DFT results

1. GeGa4Te7 (P-3m1): PBE+D3 (remark: doubtful: it includes the strain energy of another functional's geometry) formation energy -0.19 eV/atom
2. InAlO3 (R-3): r2SCAN electron effective mass 0.30 m_e
3. Li2Pt5Zn5 (Cmm2), (001)-plane biaxial strain: -1%: PBEsol lattice constant a 5.286 Å, lattice constant b 8.413 Å, lattice constant c 8.752 Å, density 11.23 g/cm³, mean distance to the nearest neighbour 2.540 Å, shortest distance from Pt to its first shell of neighbours 2.489 Å
4. Nb7Co6 mu phase, (0001)-plane biaxial strain: +2%: PBE volume 14.6 Å³/atom